- the aqueous cleavage of the Sn-O bond of SnF3-OSi(OH)3 (a cluster model of a silicate of Sn) by HF2⁻, 3 further explicit waters, etchant at 1 mol/L, a path on which the metal first binds the new group: ωB97M-V/C-PCM//B3LYP-D4 (remark: this method missed its lab check; includes the metal's uptake of water; the metal may hold too few waters; forms with a further bridge, which can be much lower, were left out) IM3 free energy (ΔG) measured from the separate reactants at 25 °C with a new group other than water attached to the metal before bond cleavage -176.7 kJ/mol, G$_{rel}$ of the 4th TS (Sn–O bond-breaking step, 25 °C, separated reactants as reference) -125.7 kJ/mol, Gibbs free energy of the product complex relative to the separated reactants at 25 °C -177.2 kJ/mol
- cleavage by F⁻ with NH$_{4}$⁺ of the Si–O bond of Si(NH$_{2}$)$_{2}$(OH)–OSiH$_{3}$, a silicon oxynitride cluster, in aqueous medium, 3 additional explicit water molecules, 1 M preassociated etchant, associative pathway: PBE0-D3(BJ)/SMD//B3LYP-D4 (remark: this method missed its lab check) Gibbs energy of the third reaction intermediate (adduct) minus the summed Gibbs energies of the individual reactants at 25 °C -23.0 kJ/mol, G$_{rel}$ of the 4th TS (Si–O bond-breaking step, 25 °C, separated reactants as reference) 36.5 kJ/mol, Gibbs free energy of the product complex relative to the separated reactants at 25 °C -0.9 kJ/mol
- Ge-Ge bond-breaking attack of OH⁻(aq) on the Ge(OH)$_{2}$F-GeH$_{3}$ cluster model of germanium, 3 additional explicit water molecules, 1 M etchant, associative mechanism: PBE0-D3(BJ)/SMD//B3LYP-D4 (remark: this method missed its lab check) Gibbs free energy of intermediate 3 (bond cleaved, new group on the central atom) relative to the separated reactants at 25 °C 64.5 kJ/mol, ΔG(isolated reactants → H-transfer TS4) at 25 °C 63.2 kJ/mol, Gibbs free energy of the product complex relative to the separated reactants at 25 °C -18.2 kJ/mol
- reaction SiF$_{3}$-OTi(OH)$_{3}$ + HF$_{2}$⁻ (aqueous Si–O cleavage, Ti silicate cluster model), 3 additional explicit water molecules, 1 M etchant, associative mechanism: ωB97M-V/SMD//B3LYP-D4 (remark: this method missed its lab check; includes the metal's uptake of water; the metal may hold too few waters; forms with a further bridge, which can be much lower, were left out) Gibbs energy of the third reaction intermediate (adduct) minus the summed Gibbs energies of the individual reactants at 25 °C -61.7 kJ/mol, G$_{rel}$ of the 4th TS (Si–O bond-breaking step, 25 °C, separated reactants as reference) -6.2 kJ/mol, Gibbs free energy of the product complex relative to the separated reactants at 25 °C -47.0 kJ/mol
- cleavage by F⁻ with NH$_{4}$⁺ of the Si–O bond of Si(NH$_{2}$)$_{3}$–OSiH$_{3}$, a silicon oxynitride cluster, in aqueous medium, 3 additional explicit water molecules, 1 M preassociated etchant, associative pathway: ωB97M-V/C-PCM//B3LYP-D4 (remark: this method missed its lab check) Gibbs energy of the third reaction intermediate (adduct) minus the summed Gibbs energies of the individual reactants at 25 °C -22.8 kJ/mol, G$_{rel}$ of the 4th TS (Si–O bond-breaking step, 25 °C, separated reactants as reference) 40.3 kJ/mol, Gibbs free energy of the product complex relative to the separated reactants at 25 °C -0.5 kJ/mol
- the aqueous cleavage of the Ti-O bond of TiF3-OTi(OH)3 (a cluster model of TiO2) by HF2⁻, 3 further explicit waters, etchant at 1 mol/L, a path on which the metal first binds the new group: r2SCAN-D4/SMD//B3LYP-D4 (remark: this method missed its lab check; includes the metal's uptake of water; the metal may hold too few waters; forms with a further bridge, which can be much lower, were left out) IM3 free energy (ΔG) measured from the separate reactants at 25 °C with a new group other than water attached to the metal before bond cleavage -98.6 kJ/mol
- the aqueous cleavage of the Si-N bond of Si(NHSiH3)F2-NHSiH3 (a cluster model of silicon nitride) by F⁻ with NH4⁺, 3 further explicit waters, etchant at 1 mol/L, its parts already together, associative path: LC-ωPBE-D3(BJ)/SMD//B3LYP-D4 (remark: this method missed its lab check) Gibbs energy of the third reaction intermediate (adduct) minus the summed Gibbs energies of the individual reactants at 25 °C 26.3 kJ/mol, G$_{rel}$ of the 4th TS (Si–N bond-breaking step, 25 °C, separated reactants as reference) 42.8 kJ/mol, Gibbs free energy of the product complex relative to the separated reactants at 25 °C -28.8 kJ/mol
- aqueous Si–N bond breaking in Si(NH$_{2}$)(OH)$_{2}$–N(SiH$_{3}$)$_{2}$ (model cluster for silicon nitride) by the HO$_{2}$⁻ ion without breaking its O–O bond, 3 additional explicit water molecules, 1 M etchant, associative mechanism: LC-ωPBE-D3(BJ)/SMD//B3LYP-D4 (remark: this method missed its lab check) Gibbs energy of the third reaction intermediate (adduct) minus the summed Gibbs energies of the individual reactants at 25 °C 1.8 kJ/mol, relative Gibbs energy of intermediate 4 (adduct, 25 °C, separated reactants taken as zero) 40.9 kJ/mol, free-energy difference at 25 °C (fifth transition state, with Si–N cleavage, minus separated reactants) 44.6 kJ/mol, Gibbs free energy of the product complex relative to the separated reactants at 25 °C -25.4 kJ/mol
- Y-O bond breaking by H$_{3}$PO$_{4}$(aq) in Y$_{2}$O$_{3}$ modeled as an YCl$_{2}$(H$_{2}$O)-OY(OH)$_{2}$(H$_{2}$O) cluster, 3 extra explicit H2O, [etchant] = 1 M, incoming ligand coordinates to the metal first: ωB97M-V/C-PCM//B3LYP-D4 (remark: this method missed its lab check; includes the metal's uptake of water; the metal may hold too few waters; forms with a further bridge, which can be much lower, were left out) IM3 free energy (ΔG) measured from the separate reactants at 25 °C with a new group other than water attached to the metal before bond cleavage -186.6 kJ/mol, G$_{rel}$ of the 4th TS (Y–O bond-breaking step, 25 °C, separated reactants as reference) -193.0 kJ/mol
- aqueous cleavage of the Si-O bond of Si-OH at a corner of the cage Si4O6, whose other corners bear H (a cluster model of SiO2) by acid hydrolysis with H3O⁺, 3 additional explicit water molecules, 1 M etchant, associative mechanism: r2SCAN-D4/SMD//B3LYP-D4 (remark: this method missed its lab check; probably too high, as the hydronium must stay beside the bond) Gibbs energy of the third reaction intermediate (adduct) minus the summed Gibbs energies of the individual reactants at 25 °C 57.3 kJ/mol, G$_{rel}$ of the 4th TS (Si–O bond-breaking step, 25 °C, separated reactants as reference) 66.5 kJ/mol, Gibbs free energy of the product complex relative to the separated reactants at 25 °C 29.7 kJ/mol
- the aqueous cleavage of the Si-O bond of Si(C6H5)(OH)2-OSiH3 (a cluster model of a low-k film or a silane's monolayer) by HF with H3O⁺, 3 further explicit waters, etchant at 1 mol/L, its parts already together, associative path: PBE0-D3(BJ)/SMD//B3LYP-D4 (remark: this method missed its lab check) Gibbs energy of the third reaction intermediate (adduct) minus the summed Gibbs energies of the individual reactants at 25 °C 41.2 kJ/mol, Gibbs free energy of the product complex relative to the separated reactants at 25 °C 1.5 kJ/mol
- aqueous HF$_{2}$⁻ etch step that cleaves the Si-H bond of SiH$_{2}$(NH$_{2}$)-H (a cluster representing H-rich nitride or polysilazane), 3 additional explicit water molecules, 1 M etchant, associative mechanism: LC-ωPBE-D3(BJ)/SMD//B3LYP-D4 (remark: this method missed its lab check) Gibbs free energy of intermediate 3 (bond cleaved, new group on the central atom) relative to the separated reactants at 25 °C 27.4 kJ/mol, ΔG(isolated reactants → H-transfer TS4) at 25 °C 42.1 kJ/mol, Gibbs free energy of the product complex relative to the separated reactants at 25 °C -75.0 kJ/mol
- aqueous-phase Si–O bond cleavage of Si(NH$_{2}$)$_{3}$–OSiH$_{3}$ (silicon oxynitride cluster) by HF$_{2}$⁻ in the presence of NH$_{4}$⁺, 3 additional explicit water molecules, 1 M preassociated etchant, associative pathway: ωB97M-V/SMD//B3LYP-D4 (remark: this method missed its lab check) Gibbs energy of the third reaction intermediate (adduct) minus the summed Gibbs energies of the individual reactants at 25 °C -38.9 kJ/mol, ΔG‡ of TS4 measured from the separated reactants at 25 °C (Si–O scission and H transfer) 12.0 kJ/mol, Gibbs free energy of the product complex relative to the separated reactants at 25 °C -31.0 kJ/mol
- Si–N bond cleavage by aqueous H$_{2}$F$_{3}$⁻ in the silicon nitride cluster model Si(NHSiH$_{3}$)F$_{2}$-NHSiH$_{3}$, 3 additional explicit water molecules, 1 M etchant, associative mechanism: r2SCAN-D4/SMD//B3LYP-D4 (remark: this method missed its lab check) Gibbs energy of the third reaction intermediate (adduct) minus the summed Gibbs energies of the individual reactants at 25 °C -37.1 kJ/mol, relative Gibbs energy of intermediate 4 (adduct, 25 °C, separated reactants taken as zero) -87.1 kJ/mol, Gibbs free energy of the product complex relative to the separated reactants at 25 °C -110.4 kJ/mol